formula; space group; system; experiment; theory; remark; result
orthorhombic InGaSSe(110) surface; Pmn2_1, #31; 11.8 Å thick film; -; DFT-HSE06; doubtful: it includes the strain energy of another functional's geometry; γ_surf 0.30 J/m²
FeCoNi; P4/mmm; -; -; PBEsol+DMFT; -; "max. long-lived d moment (PM state) 2.069 Bohr magnetons; largest instantaneous d-shell moment m_inst 2.526 Bohr magnetons"
tetragonal Nb4VIr5(110) surface; P4/mmm, #123; 4.0 Å thick film; -; DFT-r2SCAN; -; γ_surf 2.83 J/m²
MgV2O2F8; -; neutral missing fluorine atom (Va(F)) (site 2 of 3) in a sheet, 26-atom simulation cell; -; r2SCAN+D3(BJ)-ATM; -; "net spin magnetisation per cell 1 Bohr magnetons; maximum site-projected spin moment 0.412 Bohr magnetons"
tetragonal Ag14InSn; P4/mmm, #123; neutral indium antisite on the silver site (In(Ag)) (site 2 of 5), 32-atom simulation cell; -; DFT-r2SCAN; -; "mean outward displacement of first-shell atoms from the defect site 0.024 Å; max. displacement of host atoms 0.033 Å"
hexagonal Hf4GeC2Bi(11-20) surface; P-6m2, #187; 5.0 Å thick film; -; DFT-r2SCAN; -; N(E) within ~0.2 eV of E_F 0.556 states/eV per atom
monoclinic In3Al2PSb4; Cm, #8; silicon at the indium position (Si(In)) (site 2 of 3), 1/9 substitution; -; DFT-PBEsol; -; "calculated width of the largest electronic gap close to E_F 0.239 eV; calculated HOMO-LUMO energy gap ΔE_HL 0.000 eV"
Ta5Mo3; I4mm; V substituting for Ta (site 1 of 4), 1 in 20; -; TM; doubtful: it includes the strain energy of another functional's geometry; substitution energy 0.28 eV
triclinic PbSnS2; P-1, #2; neutral missing tin atom (V(Sn)), 32-atom simulation cell; undoped PbSnS2 (Pnma): optical gap = 1.05 eV; DFT-r2SCAN; doubtful: the cells may differ in a second way, such as a distortion that only some of them made, so their differences needn't come from the stated change; "calculated width of the largest electronic gap close to E_F 0.384 eV; calculated HOMO-LUMO energy gap ΔE_HL 0.384 eV"
tetragonal NpS2(001) surface; P4/nmm, #129; 22.4 Å thick film; -; DFT-r2SCAN; -; γ_surf 0.55 J/m²
monoclinic InGa2AlS6(001) surface; C2/c, #15; 9.3 Å thick film; -; DFT-r2SCAN; -; IP 6.75 eV
NbO-type MoN; -; neutral missing nitrogen atom (V(N)), 24-atom simulation cell; -; DFT-r2SCAN; -; "mean outward displacement of first-shell atoms from the defect site 0.084 Å; max. displacement of host atoms 0.084 Å"
monoclinic Mo2SSe2Te; Cm, #8; arsenic at the tellurium position (As(Te)) (site 2 of 2), 1/4 substitution; -; DFT (LDA); -; calculated HOMO-LUMO energy gap ΔE_HL 0.000 eV
hexagonal PtNi3; P6_3/mmc, #194; cobalt at the nickel position (Co(Ni)), 1/18 substitution; -; HSE12s; doubtful: the cells may be in different spin or electronic states, so their differences needn't come from the stated change; "N(E) within ~0.4 eV of E_F 0.280 states/eV per atom; spin polarization P close to the Fermi level -41.32 %; net spin magnetisation per cell 23.05 Bohr magnetons; maximum site-projected spin moment 2.512 Bohr magnetons"
hexagonal TaMo2CN2(11-20) surface; P-6m2, #187; 8.7 Å thick film; -; HISS; -; N(E) within ~0.2 eV of E_F 0.294 states/eV per atom
rhombohedral CaNiF6; R-3, #148; chlorine at the fluorine position (Cl(F)), 1/24 substitution; -; DFT-PBEsol; -; substitution energy 1.77 eV
NbMo2Se6; Cm; sheet, 1 layer; -; HSEsol; -; E_vac − E_F 5.66 eV
BaSrTe2; P4/mmm; (110) surface, 6.8 Å film; -; MACE-MPA-0 (machine-learned potential); -; γ_surf 0.24 J/m²
orthorhombic InGa2N3; Pmn2_1, #31; cadmium at the indium position (Cd(In)), 1/4 substitution; -; DFT-HSE06; doubtful: the k-mesh, or the interpolation on it, may be too coarse; "calculated width of the largest electronic gap close to E_F 1.205 eV; net spin magnetisation per cell 0.222 Bohr magnetons; maximum site-projected spin moment 0.041 Bohr magnetons"
Zr4Nb2C3N3; C2/m; neutral Nb vacancy, 36-atom cell; -; DFT-r2SCAN; -; N(E) within ~0.4 eV of E_F 0.203 states/eV per atom
hexagonal U3O8(10-10) surface; -; 11.7 Å thick film; -; DFT-PBEsol; -; magnetic moment per atom 0.18 Bohr magnetons per atom
orthorhombic Mg2Ir3Zn3(010) surface; Amm2, #38; 17.8 Å thick film; -; DFT-PBEsol; -; N(E) within ~0.2 eV of E_F 0.562 states/eV per atom
orthorhombic Ti3IrO(110) surface; Cmcm, #63; 5.7 Å thick film; -; DFT-HSE06; doubtful: it includes the strain energy of another functional's geometry; γ_surf 2.00 J/m²
tetragonal SrCuNiP2; I-4m2, #119; zinc at the nickel position (Zn(Ni)), 1/5 substitution; -; mBEEF; -; N(E) within ~0.4 eV of E_F 0.268 states/eV per atom
orthorhombic TiCo(010) surface; Pnma, #62; 8.1 Å thick film; -; DFT-r2SCAN; -; γ_surf 2.50 J/m²
tetragonal HfTaMn2(110) surface; P4/mmm, #123; 6.5 Å thick film; -; BEEF-vdW; doubtful: it includes the strain energy of another functional's geometry; γ_surf 2.59 J/m²
trigonal BaLa2Se3(10-10) surface; P-3m1, #164; 15.0 Å thick film; -; r2SCAN+rVV10; -; E_vac − E_F 3.36 eV
WAl12; Im-3; La substituting for W, 1 in 4; -; DFT-r2SCAN; -; "lattice parameter a 7.639 Å; avg. dopant–NN distance (12 neighbors) 3.010 Å; ΔV_atom/V_atom 4.042 %"
orthorhombic In2Ga3AsSb4; Imm2, #44; -; -; HISS; -; calculated direct band gap 0.612 eV
orthorhombic Pb6Te3SeS2; Pmmm, #47; -; -; DFT-PBEsol; -; average volume per atom 30.1 Å3/atom
BaSrCo4O6; C2/m; -; -; DFT-HSE06; -; maximum site-projected spin moment 0.930 Bohr magnetons
hexagonal Y8CoIn3; P6_3mc, #186; neutral yttrium antisite on the indium site (Y(In)), 24-atom supercell, referenced to the pure elements; -; r2SCAN+rVV10; doubtful: it includes the strain energy of another functional's geometry; defect formation enthalpy ΔH_f 3.10 eV